Relaxed structures from a DFT study of these cases:
- Fe on Ga's site with added H near the interface of amorphous SiO2 on amorphous InGaZnO4
- Fe on Ga's site near the interface of amorphous SiO2 on amorphous InGaZnO4

They can include metastable forms and reference structures, such as a clean host or a free molecule. Learned potentials proposed many of the starting structures, and made any amorphous part.

A periodic cell (FeGa19HIn20O150Si35Zn20, charge +2), relaxed in r2SCAN:
246
Lattice="11 0 0 0 11 0 0 0 26.3236" pbc="T T T"
O 4.76 10.256 0.128
Si 9.335 10.087 0.154
O 7.645 9.957 0.27
O 6.747 1.878 0.369
O 9.794 0.549 0.517
O 1.592 7.458 0.525
Zn 8.857 2.148 0.596
O 4.686 3.723 0.567
Zn 0.483 5.78 0.595
Ga 6.292 0.159 0.749
O 2.182 2.5 0.761
O 2.097 10.404 0.833
In 5.434 5.769 0.894
O 9.574 6.005 1.008
O 6.658 7.445 1.157
O 10.052 9.027 1.186
In 8.65 7.572 1.864
Ga 0.945 8.734 1.882
Zn 3.03 3.876 1.977
In 1.877 1 2.206
O 9.091 3.222 2.19
O 1.091 4.733 2.225
O 6.043 10.835 2.524
O 4.317 5.415 2.668
Zn 4.597 9.416 2.654
O 2.728 8.471 2.837
Ga 10.718 3.619 2.885
O 0.013 7.483 3.103
O 6.036 2.859 3.202
O 0.733 10.264 3.162
O 0.512 2.053 3.429
O 3.495 10.956 3.355
Zn 7.886 2.501 3.462
O 3.177 2.57 3.476
O 8.193 8.594 3.622
Zn 3.685 7.004 3.724
Ga 5.568 4.532 3.774
Zn 7.428 10.329 3.838
O 7.037 5.639 3.871
Zn 0.839 5.911 3.894
In 5.024 1.238 4.013
O 5.143 8.266 4.24
Ga 2.246 9.839 4.157
O 8.563 0.863 4.261
O 10.378 4.535 4.533
In 10.636 0.617 4.688
Zn 6.856 7.452 4.729
In 9.972 8.163 4.775
O 2.443 6.154 4.97
Ga 2.519 2.21 5.164
O 6.211 10.95 5.31
In 8.424 4.996 5.351
O 1.724 0.567 5.46
O 4.803 4.624 5.461
O 7.32 3.213 5.648
O 2.659 9.025 5.715
O 8.541 7.018 5.816
O 10.482 9.846 5.767
O 4.227 1.896 5.934
Zn 5.06 9.382 5.931
O 0.22 6.994 6.13
O 1.839 3.562 6.318
Zn 10.813 3.635 6.344
Ga 3.17 4.962 6.276
In 7.88 1.223 6.375
O 10.05 1.842 6.383
Ga 1.948 7.516 6.502
Ga 5.687 3.553 6.727
O 6.199 8.021 6.928
O 9.419 4.821 7.315
In 2.018 10.478 7.288
O 3.232 6.446 7.424
Ga 4.518 1.006 7.646
O 6.134 1.917 7.644
Ga 10.113 6.598 7.572
Zn 10.013 9.848 7.627
O 4.254 10.178 7.559
O 8.109 10.518 7.646
O 6.484 4.954 7.796
Ga 7.588 8.751 7.835
O 3.957 3.914 7.877
Zn 5.285 6.626 7.96
O 1.605 8.563 8.158
O 2.751 1.278 8.29
O 9.272 8.092 8.283
Zn 10.306 1.648 8.395
Ga 2.338 3.067 8.4
O 0.307 10.978 8.46
O 8.457 2.317 8.582
Ga 7.961 4.143 8.655
O 0.515 3.211 8.801
O 0.51 6.077 8.787
In 2.374 6.995 9.438
Ga 6.808 1.626 9.467
O 4.479 7.653 9.49
O 5.078 0.725 9.64
Zn 4.802 4.132 9.743
O 6.971 8.953 9.711
In 4.717 9.665 9.727
Ga 10.868 4.663 9.76
O 9.014 5.061 9.916
Zn 0.832 9.603 9.941
O 6.577 3.415 10.106
H 6.87 8.005 10.085
O 3.08 3.104 10.241
O 2.72 10.106 10.482
O 3.671 5.596 10.598
O 6.628 6.55 10.635
In 3.011 1.124 10.714
O 10.318 10.467 10.87
O 7.513 0.839 10.993
In 8.357 9.936 11.02
O 1.414 8.02 11.092
Fe 8.113 5.857 11.277
O 0.693 4.94 11.396
Ga 4.914 6.846 11.354
O 9.736 2.554 11.52
Zn 2.557 4.325 11.648
O 9.152 7.162 11.766
Ga 10.603 0.981 11.934
O 4.819 8.709 11.931
O 1.37 1.543 12.093
In 7.666 2.717 12.075
In 0.281 6.899 12.439
O 3.871 0.393 12.484
O 7.92 4.777 12.515
In 2.781 9.201 12.623
Zn 10.685 3.805 12.679
O 5.667 2.53 12.865
O 7.641 9.462 12.886
O 4.663 6.214 13.111
Si 4.925 1.16 13.428
O 9.931 0.034 13.459
O 2.189 7.139 13.495
Ga 5.777 9.145 13.538
O 2.917 4.426 13.551
Zn 8.554 7.853 13.579
O 10.466 5.441 13.725
O 10.467 8.404 13.72
O 6.005 0.054 13.883
Si 3.269 6.025 13.913
O 1.389 10.279 13.87
Zn 7.95 0.151 14.007
O 8.274 2.067 14.103
In 1.844 1.489 14.185
O 10.935 2.572 14.16
Si 10.838 9.886 14.214
O 6.622 7.685 14.351
In 4.904 3.824 14.459
O 4.08 9.21 14.512
O 3.994 1.875 14.579
Si 9.556 2.506 15.032
O 6.384 4.998 15.106
Si 9.815 5.424 15.199
O 8.579 6.499 15.231
Si 6.91 6.467 15.401
O 3.579 5.863 15.528
O 9.229 3.984 15.591
O 10.371 9.999 15.77
Si 4.064 9.581 16.112
O 1.706 1.774 16.166
O 10.97 5.837 16.221
O 9.763 1.519 16.287
O 5.399 10.438 16.386
O 7.904 10.792 16.437
O 2.778 10.419 16.593
Si 9.518 10.991 16.724
O 4.371 3.745 16.779
O 6.569 6.989 16.895
Si 3.565 5.184 17.018
O 4.23 8.274 17.031
Si 6.512 0.18 17.243
O 6.201 1.786 17.208
Si 2.372 0.854 17.279
O 2.068 4.932 17.539
Si 0.556 5.534 17.677
Si 4.897 2.553 17.828
Si 5.306 7.369 17.83
O 3.705 1.494 17.977
O 4.442 6.01 18.089
O 9.882 10.713 18.256
O 0.602 6.989 18.369
O 1.334 0.635 18.494
O 10.617 4.517 18.508
O 6.551 10.652 18.768
Si 10.882 0.614 19.183
O 5.321 3.24 19.222
O 5.904 8.101 19.151
O 10.117 2.035 19.281
O 2.649 8.058 19.64
Si 10.381 3.54 19.777
Si 1.202 7.351 19.808
Si 5.953 9.591 19.846
O 4.409 9.916 20.227
O 3.158 3.989 20.428
Si 4.75 3.883 20.595
O 1.38 5.984 20.632
O 0.231 8.367 20.597
O 0.086 10.987 20.645
O 0.706 3.457 20.684
O 9.166 4.091 20.717
O 5.289 5.393 20.835
Si 3.389 8.838 20.857
Si 1.812 4.519 21.122
O 6.764 9.695 21.23
Si 0.647 9.699 21.433
O 2.255 9.658 21.67
O 4.128 7.696 21.762
O 5.099 2.974 21.88
Si 5.052 6.404 22.079
Si 8.889 3.946 22.307
O 6.524 6.922 22.453
O 7.622 2.998 22.569
O 1.959 4.621 22.718
Si 6.838 10.333 22.743
O 6.146 0.797 22.806
Si 6.17 2.395 22.945
O 8.952 8.007 22.872
O 10.961 9.7 22.877
O 10.235 3.412 23.021
O 8.431 10.576 23.009
O 8.591 5.382 23.064
O 4.395 5.53 23.307
Si 7.9 6.859 23.252
Si 9.489 9.441 23.442
Si 2.955 5.027 23.905
O 6.196 9.374 23.857
O 5.765 2.842 24.463
Si 10.626 3.41 24.596
O 2.392 6.33 24.706
O 0.785 2.315 24.848
O 3.012 3.684 24.831
O 7.624 6.912 24.861
O 9.648 9.43 25.038
O 2.858 9.069 25.09
O 3.039 0.905 25.18
O 10.958 4.897 25.204
O 9.182 3.14 25.329
Si 2.289 2.353 25.461
In 8.75 5.239 25.63
In 6.23 8.44 25.646
Si 2.783 7.549 25.702
Si 3.167 10.446 25.927
Si 5.965 3.186 26.035
O 6.897 4.525 26.247
O 4.341 7.255 26.169

A periodic cell (FeGa19HIn20O150Si35Zn20, charge +3, net moment 5 μB), relaxed in r2SCAN:
246
Lattice="11 0 0 0 11 0 0 0 26.3236" pbc="T T T"
Si 9.316 10.078 0.147
O 4.74 10.237 0.162
O 7.632 9.946 0.256
O 6.742 1.871 0.366
O 1.584 7.446 0.524
O 9.761 0.543 0.55
Zn 8.841 2.153 0.619
O 4.683 3.721 0.56
Zn 0.478 5.772 0.589
Ga 6.285 0.151 0.741
O 2.19 2.489 0.754
O 2.071 10.382 0.83
In 5.433 5.76 0.888
O 9.562 5.992 0.996
O 6.637 7.449 1.168
O 10.039 9.023 1.183
In 8.632 7.563 1.851
Ga 0.957 8.734 1.867
Zn 3.045 3.861 1.967
In 1.89 0.99 2.2
O 9.087 3.213 2.216
O 1.095 4.722 2.215
O 6.062 10.832 2.524
Zn 4.615 9.404 2.623
O 4.33 5.403 2.674
O 2.754 8.458 2.829
Ga 10.732 3.612 2.89
O 0.034 7.474 3.093
O 6.046 2.856 3.208
O 0.747 10.244 3.167
O 3.51 10.944 3.34
O 0.502 2.03 3.402
Zn 7.891 2.512 3.514
O 3.177 2.56 3.477
O 8.207 8.601 3.616
Zn 3.706 6.995 3.72
Ga 5.586 4.532 3.779
Zn 7.447 10.332 3.833
O 7.057 5.636 3.878
Zn 0.868 5.903 3.877
In 5.034 1.229 4.004
Ga 2.27 9.821 4.146
O 5.168 8.259 4.236
O 8.579 0.861 4.279
O 10.403 4.526 4.54
In 10.663 0.602 4.685
Zn 6.876 7.454 4.734
In 10 8.158 4.761
O 2.461 6.147 4.972
Ga 2.548 2.198 5.176
O 6.237 10.943 5.301
In 8.452 5.001 5.364
O 1.742 0.559 5.459
O 4.841 4.62 5.477
O 7.358 3.21 5.645
O 2.679 9.013 5.712
O 8.546 7.029 5.782
O 10.498 9.837 5.766
O 4.251 1.873 5.932
Zn 5.087 9.374 5.927
O 0.231 6.993 6.139
O 1.87 3.556 6.327
Ga 3.2 4.955 6.277
In 7.906 1.218 6.391
O 10.087 1.834 6.385
Zn 10.842 3.638 6.352
Ga 1.967 7.503 6.492
Ga 5.732 3.562 6.753
O 6.226 8.009 6.924
O 9.446 4.828 7.325
In 2.061 10.468 7.281
O 3.252 6.442 7.422
O 6.169 1.906 7.64
Ga 10.163 6.587 7.605
Zn 10.029 9.827 7.62
O 4.287 10.169 7.551
O 8.132 10.506 7.642
Ga 4.552 0.998 7.651
O 6.53 4.956 7.83
O 3.998 3.908 7.881
Ga 7.6 8.746 7.857
Zn 5.297 6.625 7.96
O 1.616 8.564 8.162
O 2.78 1.267 8.288
O 9.291 8.076 8.28
Zn 10.335 1.641 8.394
Ga 2.377 3.059 8.395
O 0.324 10.968 8.451
O 8.496 2.295 8.57
Ga 8.001 4.122 8.705
O 0.554 3.189 8.802
O 0.556 6.057 8.799
In 2.407 6.989 9.439
Ga 6.861 1.565 9.467
O 4.497 7.65 9.492
O 5.109 0.715 9.64
O 6.989 8.955 9.722
Zn 4.836 4.105 9.763
Ga 10.916 4.634 9.77
In 4.744 9.66 9.751
Zn 0.863 9.598 9.925
O 9.088 4.993 9.978
O 6.613 3.365 10.087
H 6.857 8.018 10.123
O 3.103 3.104 10.242
O 2.734 10.115 10.467
O 3.696 5.586 10.603
In 3.017 1.128 10.721
O 6.621 6.654 10.792
O 10.374 10.464 10.86
O 7.591 0.77 10.979
O 1.434 8.035 11.083
In 8.44 9.815 11.08
Fe 8.163 5.959 11.325
O 0.713 4.964 11.412
Ga 4.882 6.845 11.412
O 9.746 2.568 11.525
O 9.163 7.433 11.648
Zn 2.574 4.324 11.653
Ga 10.61 0.99 11.923
O 4.799 8.711 11.955
O 1.371 1.576 12.092
In 7.665 2.681 12.055
O 7.697 4.76 12.412
In 0.267 6.949 12.428
O 3.858 0.386 12.49
Zn 10.716 3.816 12.678
In 2.784 9.228 12.651
O 5.654 2.521 12.839
O 7.632 9.488 12.946
O 4.621 6.185 13.148
O 9.925 0.037 13.432
Si 4.908 1.168 13.431
O 2.156 7.142 13.498
O 2.863 4.418 13.566
O 10.316 5.493 13.64
Zn 8.559 7.905 13.643
Ga 5.764 9.158 13.565
O 10.475 8.415 13.761
O 5.98 0.067 13.906
Si 3.215 6.015 13.939
O 1.385 10.309 13.87
Zn 7.93 0.167 14.038
O 8.268 2.076 14.088
In 1.838 1.53 14.189
O 10.927 2.61 14.17
Si 10.838 9.914 14.22
O 6.6 7.672 14.335
In 4.909 3.851 14.427
O 4.062 9.209 14.527
O 3.979 1.907 14.566
Si 9.536 2.532 15.027
O 6.391 4.998 15.111
Si 9.781 5.448 15.173
O 8.562 6.54 15.265
Si 6.885 6.477 15.412
O 3.539 5.864 15.545
O 9.187 4.013 15.56
O 10.364 10.045 15.769
Si 4.038 9.581 16.13
O 1.695 1.796 16.171
O 10.993 5.802 16.154
O 9.739 1.553 16.287
O 5.387 10.418 16.399
O 7.889 10.809 16.422
O 2.757 10.436 16.592
Si 9.499 0.023 16.727
O 4.364 3.745 16.773
O 6.523 7.005 16.892
Si 3.542 5.169 17.028
O 4.181 8.273 17.047
Si 6.497 0.177 17.247
O 6.183 1.78 17.205
Si 2.354 0.868 17.287
O 2.045 4.901 17.541
Si 0.539 5.525 17.642
Si 4.885 2.556 17.826
Si 5.264 7.37 17.841
O 3.689 1.502 17.98
O 4.411 6.004 18.098
O 0.596 6.985 18.323
O 9.854 10.739 18.256
O 1.304 0.658 18.489
O 10.575 4.533 18.479
O 6.55 10.646 18.769
Si 10.854 0.637 19.186
O 5.311 3.241 19.22
O 5.876 8.1 19.156
O 10.087 2.057 19.281
O 2.636 8.063 19.615
Si 10.356 3.566 19.763
Si 1.185 7.36 19.767
Si 5.936 9.591 19.846
O 4.393 9.924 20.22
O 3.146 4.006 20.424
O 0.21 8.384 20.542
O 0.065 0.004 20.644
Si 4.738 3.888 20.589
O 1.36 6.001 20.61
O 0.688 3.482 20.659
O 9.153 4.12 20.721
O 5.287 5.394 20.83
Si 3.37 8.839 20.838
Si 1.796 4.538 21.104
O 6.744 9.688 21.234
Si 0.626 9.7 21.405
O 4.111 7.696 21.744
O 2.232 9.652 21.65
O 5.082 2.978 21.878
Si 5.036 6.407 22.068
Si 8.874 3.946 22.305
O 6.506 6.922 22.459
O 7.609 2.995 22.561
O 1.935 4.632 22.705
Si 6.816 10.331 22.742
O 6.129 0.797 22.803
Si 6.155 2.394 22.934
O 8.938 7.998 22.883
O 10.943 9.684 22.851
O 10.214 3.399 23.023
O 8.409 10.569 23.014
O 8.573 5.372 23.095
O 4.377 5.533 23.297
Si 7.88 6.856 23.257
Si 9.477 9.439 23.431
Si 2.943 5.016 23.89
O 6.166 9.381 23.862
O 5.762 2.843 24.458
Si 10.624 3.387 24.59
O 2.375 6.303 24.718
O 0.784 2.297 24.847
O 3.007 3.665 24.808
O 7.604 6.914 24.87
O 9.659 9.451 25.03
O 2.854 9.051 25.09
O 3.037 0.884 25.184
O 10.943 4.882 25.198
O 9.192 3.121 25.353
Si 2.292 2.337 25.451
In 8.741 5.234 25.602
In 6.205 8.431 25.638
Si 2.775 7.529 25.698
Si 3.154 10.426 25.93
Si 5.962 3.18 26.027
O 4.333 7.239 26.166
O 6.903 4.512 26.254

A periodic cell (FeGa19HIn20O150Si35Zn20, charge +2, net moment 2 μB), relaxed in r2SCAN:
246
Lattice="11 0 0 0 11 0 0 0 26.3236" pbc="T T T"
O 6.885 4.554 0.018
Si 9.332 10.104 0.107
O 4.717 10.283 0.143
O 7.637 9.983 0.179
O 6.726 1.908 0.422
O 9.775 0.561 0.523
O 1.558 7.468 0.522
Zn 8.852 2.166 0.586
O 4.643 3.764 0.586
Zn 0.454 5.787 0.578
Ga 6.284 0.166 0.717
O 2.135 2.515 0.729
O 2.049 10.406 0.814
In 5.414 5.815 0.929
O 9.55 6.025 1.008
O 6.644 7.495 1.169
O 10.017 9.035 1.156
Zn 3.023 3.886 1.947
In 8.64 7.589 1.893
Ga 0.921 8.752 1.863
In 1.858 1.012 2.175
O 9.103 3.239 2.181
O 1.084 4.755 2.218
O 6.058 10.838 2.495
Zn 4.596 9.424 2.616
O 4.322 5.437 2.697
O 2.702 8.478 2.826
Ga 10.721 3.64 2.897
O 10.979 7.503 3.095
O 0.711 10.274 3.147
O 6.04 2.892 3.205
O 3.487 10.96 3.307
O 0.514 2.069 3.422
Zn 7.88 2.497 3.413
O 3.176 2.573 3.43
Zn 3.679 7.029 3.726
O 8.19 8.593 3.677
Ga 5.577 4.56 3.801
Zn 7.409 10.328 3.835
O 7.041 5.675 3.929
Zn 0.835 5.939 3.881
In 5.011 1.253 3.968
Ga 2.239 9.854 4.132
O 8.562 0.872 4.241
O 5.14 8.287 4.207
O 10.38 4.55 4.55
In 10.637 0.625 4.671
Zn 6.85 7.467 4.817
In 9.993 8.199 4.792
O 2.434 6.173 4.967
Ga 2.512 2.226 5.12
O 6.18 10.967 5.264
O 1.732 0.574 5.409
In 8.43 4.987 5.382
O 4.8 4.636 5.479
O 7.293 3.231 5.665
O 2.649 9.037 5.701
O 10.581 9.863 5.793
O 4.215 1.899 5.894
O 8.622 7.002 5.875
Zn 5.042 9.392 5.893
O 0.231 7.04 6.15
In 7.867 1.258 6.336
O 1.837 3.569 6.267
Ga 3.154 4.959 6.267
O 10.064 1.866 6.358
Zn 10.829 3.673 6.391
Ga 1.957 7.527 6.495
Ga 5.666 3.549 6.751
O 6.204 7.992 6.844
In 1.972 10.486 7.235
O 9.395 4.837 7.377
O 3.206 6.441 7.422
Ga 10.022 6.669 7.529
O 4.265 10.148 7.546
O 8.117 10.529 7.483
Ga 4.48 0.979 7.597
O 6.1 1.859 7.619
Zn 9.98 9.877 7.629
O 6.459 4.954 7.829
O 3.933 3.889 7.866
Ga 7.499 8.81 7.868
Zn 5.302 6.634 7.962
O 2.729 1.233 8.226
O 1.657 8.614 8.213
O 9.218 8.161 8.306
Zn 10.288 1.667 8.37
Ga 2.328 3.009 8.399
O 0.288 0.005 8.478
O 8.448 2.295 8.515
O 0.503 3.258 8.713
Ga 7.935 4.133 8.716
O 0.423 6.144 8.779
Ga 6.802 1.468 9.389
In 2.348 6.93 9.412
O 4.465 7.562 9.526
O 6.84 9.104 9.573
O 5.033 0.705 9.688
Zn 4.791 4.036 9.735
Ga 10.754 4.691 9.672
In 4.771 9.595 9.681
Zn 0.942 9.579 9.946
O 6.573 3.296 9.99
O 8.95 4.881 10.104
O 3.084 3.02 10.201
O 3.603 5.511 10.582
O 2.861 10.071 10.701
O 7.665 0.673 10.838
O 6.563 6.337 10.794
O 10.341 10.278 10.818
In 3.138 1.089 10.87
In 8.373 9.592 10.855
O 1.452 7.973 11.093
O 0.607 4.952 11.316
O 9.819 2.474 11.39
Ga 4.812 6.723 11.377
Zn 2.432 4.24 11.531
O 9.117 7.346 11.462
Fe 8.013 5.982 11.577
Ga 10.609 0.848 11.781
In 7.795 2.614 11.76
O 1.301 1.547 11.929
O 4.769 8.477 12.077
O 5.775 2.498 12.444
In 0.274 6.854 12.384
Zn 10.662 3.786 12.576
O 7.59 4.569 12.563
In 2.736 8.964 12.73
H 7.411 6.649 12.778
O 7.607 9.395 12.802
O 3.638 1.024 12.967
O 4.607 5.684 13.103
O 9.938 0.014 13.355
O 2.237 6.841 13.403
Si 5.108 1.434 13.519
O 2.488 4.132 13.456
O 5.976 0.073 13.646
O 10.176 5.489 13.575
Ga 5.764 9.156 13.557
Zn 7.944 0.166 13.68
Zn 8.573 7.949 13.671
O 10.459 8.362 13.656
O 1.386 10.181 13.762
In 1.919 1.93 13.942
O 8.242 2.074 13.948
In 5.935 4.16 13.932
Si 3.145 5.583 13.918
O 10.893 2.66 14.121
Si 10.851 9.872 14.126
O 6.661 7.807 14.529
O 4.076 9.212 14.519
O 5.039 2.453 14.765
Si 9.483 2.518 14.932
Si 9.774 5.421 15.158
O 8.681 6.633 15.397
O 9.085 3.999 15.471
O 6.409 5.262 15.51
O 3.46 5.604 15.498
Si 7.03 6.699 15.68
O 10.323 9.988 15.664
O 2.248 1.95 15.9
O 0.066 5.631 16.08
Si 4.069 9.654 16.104
O 9.725 1.513 16.163
O 5.368 10.601 16.267
O 7.884 10.744 16.462
O 2.746 10.45 16.561
Si 9.489 10.983 16.637
Si 3.598 5.072 17.035
Si 2.5 0.965 17.137
O 4.431 3.704 17.053
O 6.699 7.28 17.137
O 4.299 8.402 17.076
Si 6.504 0.161 17.255
O 6.318 1.763 17.405
O 2.089 4.884 17.606
Si 0.582 5.474 17.608
Si 5.282 7.441 17.926
O 3.793 1.395 18.027
Si 4.974 2.503 17.97
O 4.442 6.068 18
O 1.232 0.995 18.127
O 0.581 6.968 18.235
O 9.938 10.749 18.154
O 10.575 4.526 18.454
O 6.449 10.491 18.724
Si 10.922 0.722 19.014
O 10.056 2.063 19.27
O 5.355 3.082 19.434
O 5.734 8.046 19.362
O 2.594 8.075 19.586
Si 10.334 3.573 19.748
Si 1.135 7.37 19.691
Si 5.847 9.584 19.919
O 4.314 9.94 20.315
O 0.34 0.039 20.401
O 3.127 4.051 20.413
O 0.142 8.408 20.436
O 1.292 6.024 20.562
O 0.661 3.504 20.657
Si 4.702 3.86 20.678
O 9.115 4.121 20.687
O 5.297 5.357 20.878
Si 3.311 8.796 20.858
Si 1.766 4.578 21.081
Si 0.596 9.721 21.287
O 6.693 9.773 21.273
O 4.038 7.639 21.746
O 2.154 9.538 21.704
O 4.932 3.018 22.038
Si 5.021 6.401 22.084
Si 8.814 3.974 22.271
O 7.521 3.051 22.527
O 6.472 6.98 22.457
O 1.925 4.704 22.68
O 10.785 9.855 22.655
Si 6.718 10.377 22.796
O 6.046 0.846 22.875
O 8.896 8.056 22.876
Si 6.092 2.443 22.998
O 10.151 3.423 22.997
O 8.541 5.417 23.028
O 8.296 10.619 23.118
Si 7.856 6.889 23.238
O 4.379 5.551 23.338
Si 9.424 9.508 23.404
Si 2.925 5.041 23.888
O 6.041 9.398 23.872
O 5.774 2.897 24.53
Si 10.564 3.427 24.566
O 2.364 6.321 24.73
O 0.727 2.333 24.818
O 2.966 3.678 24.787
O 7.586 6.926 24.853
O 9.735 9.499 24.985
O 2.833 9.07 25.085
O 2.983 0.906 25.159
O 10.9 4.913 25.182
O 9.124 3.16 25.315
Si 2.235 2.358 25.427
In 8.711 5.264 25.634
In 6.191 8.447 25.639
Si 2.755 7.554 25.705
Si 3.13 10.454 25.914
Si 5.947 3.223 26.099
O 4.311 7.275 26.192

A periodic cell (FeGa19HIn20O150Si35Zn20, charge +1, net moment 3 μB), relaxed in r2SCAN:
246
Lattice="11 0 0 0 11 0 0 0 26.3236" pbc="T T T"
O 6.881 4.56 0.01
Si 9.324 10.102 0.11
O 4.734 10.299 0.097
O 7.63 9.987 0.18
O 6.723 1.913 0.414
O 9.77 0.567 0.482
O 1.552 7.481 0.518
Zn 8.849 2.171 0.601
O 4.639 3.771 0.574
Zn 0.452 5.793 0.587
Ga 6.282 0.174 0.719
O 2.143 2.526 0.723
O 2.072 10.431 0.807
In 5.41 5.818 0.931
O 9.549 6.036 1.002
O 6.651 7.49 1.162
O 10.009 9.045 1.167
In 8.643 7.589 1.909
Ga 0.915 8.746 1.884
Zn 3.012 3.896 1.959
In 1.866 1.021 2.178
O 9.078 3.253 2.187
O 1.074 4.76 2.218
O 6.053 10.828 2.488
Zn 4.599 9.418 2.646
O 4.315 5.435 2.692
O 2.693 8.479 2.828
Ga 10.705 3.644 2.894
O 10.963 7.498 3.098
O 0.713 10.275 3.137
O 6.025 2.89 3.186
O 3.492 10.96 3.303
O 0.488 2.062 3.385
Zn 7.872 2.51 3.448
O 3.16 2.57 3.429
Zn 3.666 7.026 3.731
O 8.184 8.59 3.683
Ga 5.574 4.556 3.798
Zn 7.404 10.328 3.846
O 7.038 5.672 3.927
Zn 0.816 5.936 3.908
In 5.015 1.25 3.975
Ga 2.236 9.868 4.138
O 8.558 0.866 4.236
O 5.134 8.27 4.207
O 10.37 4.554 4.545
In 10.634 0.633 4.668
Zn 6.845 7.461 4.826
In 9.987 8.204 4.803
O 2.431 6.168 4.965
Ga 2.523 2.228 5.133
O 6.163 10.954 5.26
O 1.741 0.573 5.391
In 8.421 4.989 5.397
O 4.793 4.628 5.471
O 7.294 3.219 5.63
O 2.657 9.038 5.696
O 10.601 9.864 5.789
O 4.225 1.907 5.894
O 8.62 7.003 5.877
Zn 5.034 9.387 5.898
O 0.235 7.033 6.143
In 7.9 1.266 6.348
O 10.081 1.867 6.342
O 1.838 3.574 6.261
Ga 3.152 4.96 6.269
Zn 10.83 3.666 6.391
Ga 1.959 7.536 6.508
Ga 5.662 3.539 6.742
O 6.199 7.984 6.841
In 1.961 10.488 7.235
O 9.409 4.834 7.37
O 3.214 6.438 7.419
O 8.126 10.505 7.448
Ga 10.035 6.663 7.532
Ga 4.482 0.973 7.608
O 6.105 1.852 7.601
Zn 9.99 9.875 7.636
O 4.259 10.143 7.551
O 6.488 4.954 7.777
O 3.94 3.891 7.875
Ga 7.505 8.797 7.859
Zn 5.307 6.62 7.962
O 2.728 1.241 8.197
O 1.667 8.597 8.198
O 9.223 8.151 8.305
Zn 10.306 1.657 8.377
Ga 2.336 3.008 8.414
O 8.45 2.284 8.485
O 0.303 10.989 8.477
O 0.511 3.257 8.72
Ga 7.934 4.121 8.711
O 0.432 6.138 8.778
Ga 6.806 1.479 9.373
In 2.352 6.937 9.416
O 4.471 7.555 9.525
O 6.843 9.099 9.563
O 5.027 0.712 9.671
Ga 10.756 4.688 9.672
In 4.775 9.594 9.678
Zn 4.788 4.022 9.761
O 6.578 3.311 9.962
Zn 0.946 9.605 9.962
O 8.953 4.879 10.093
O 3.083 3.01 10.214
O 3.598 5.506 10.588
O 2.874 10.076 10.71
O 7.665 0.671 10.802
O 6.557 6.312 10.789
In 8.373 9.62 10.842
In 3.159 1.091 10.919
O 10.34 10.276 10.859
O 1.457 7.97 11.096
O 0.601 4.947 11.321
O 9.795 2.459 11.409
Ga 4.816 6.712 11.383
Zn 2.424 4.236 11.54
O 9.118 7.322 11.493
Fe 8.004 5.955 11.587
Ga 10.608 0.845 11.813
In 7.76 2.586 11.767
O 1.301 1.553 11.955
O 4.772 8.47 12.072
O 5.748 2.472 12.399
In 0.268 6.856 12.382
Zn 10.64 3.78 12.571
O 7.58 4.549 12.569
In 2.738 8.956 12.727
H 7.386 6.626 12.778
O 7.609 9.405 12.785
O 3.635 1.02 13.007
O 4.61 5.681 13.11
O 9.941 0.018 13.4
O 2.235 6.839 13.407
Si 5.119 1.454 13.534
O 2.494 4.134 13.467
Ga 5.77 9.168 13.543
O 5.98 0.076 13.643
O 10.177 5.484 13.579
Zn 8.571 7.939 13.622
Zn 7.945 0.159 13.709
O 10.455 8.354 13.676
O 1.388 10.157 13.766
Si 3.15 5.588 13.921
In 1.931 1.952 13.975
O 8.236 2.074 13.968
In 5.913 4.111 13.956
O 10.887 2.669 14.121
Si 10.856 9.862 14.145
O 6.672 7.816 14.511
O 4.084 9.206 14.514
O 5.049 2.421 14.804
Si 9.486 2.519 14.938
Si 9.771 5.422 15.158
O 8.682 6.633 15.399
O 9.089 3.999 15.488
O 6.403 5.274 15.494
O 3.452 5.618 15.505
Si 7.03 6.706 15.661
O 10.35 9.98 15.693
O 2.124 1.961 15.947
O 0.066 5.638 16.081
Si 4.073 9.662 16.091
O 9.737 1.515 16.173
O 5.382 10.591 16.267
O 2.752 10.466 16.535
O 7.896 10.75 16.454
Si 9.502 10.985 16.641
Si 3.598 5.086 17.038
Si 2.479 0.967 17.14
O 4.42 3.719 17.061
O 6.694 7.299 17.116
O 4.285 8.415 17.078
Si 6.515 0.167 17.244
O 6.325 1.767 17.405
O 2.09 4.907 17.62
Si 0.58 5.486 17.605
Si 4.971 2.503 17.95
Si 5.282 7.454 17.91
O 3.793 1.396 18.005
O 4.445 6.082 18
O 1.264 0.927 18.202
O 0.571 6.981 18.234
O 9.926 10.753 18.168
O 10.575 4.54 18.458
O 6.468 10.499 18.718
Si 10.916 0.71 19.037
O 10.068 2.07 19.263
O 5.741 8.054 19.35
O 5.352 3.073 19.424
O 2.593 8.094 19.571
Si 10.336 3.579 19.744
Si 1.141 7.379 19.684
Si 5.861 9.591 19.905
O 4.328 9.95 20.306
O 3.126 4.032 20.419
O 0.15 8.405 20.447
O 0.269 0.039 20.451
O 1.317 6.03 20.547
O 0.657 3.516 20.661
Si 4.703 3.848 20.669
O 9.114 4.119 20.685
Si 3.318 8.811 20.841
O 5.287 5.352 20.867
Si 1.771 4.583 21.077
Si 0.594 9.717 21.305
O 6.706 9.777 21.261
O 4.037 7.645 21.726
O 2.164 9.562 21.686
O 4.944 3.01 22.03
Si 5.015 6.403 22.067
Si 8.817 3.972 22.27
O 6.47 6.976 22.434
O 7.529 3.042 22.524
O 1.92 4.723 22.675
O 10.817 9.808 22.697
Si 6.741 10.372 22.786
O 6.064 0.839 22.879
O 8.891 8.046 22.865
Si 6.099 2.438 22.997
O 10.153 3.429 23.001
O 8.533 5.414 23.02
O 8.323 10.613 23.098
Si 7.846 6.885 23.23
O 4.374 5.561 23.326
Si 9.43 9.488 23.41
Si 2.921 5.057 23.884
O 6.075 9.382 23.856
O 5.774 2.9 24.523
Si 10.563 3.437 24.572
O 2.366 6.34 24.724
O 0.73 2.346 24.816
O 2.965 3.693 24.778
O 7.572 6.922 24.842
O 9.71 9.465 24.995
O 2.987 0.923 25.14
O 2.832 9.084 25.079
O 10.902 4.925 25.18
O 9.126 3.17 25.323
Si 2.238 2.372 25.424
In 8.708 5.271 25.638
In 6.191 8.457 25.644
Si 2.752 7.57 25.707
Si 3.139 10.472 25.902
Si 5.945 3.227 26.095
O 4.307 7.287 26.194
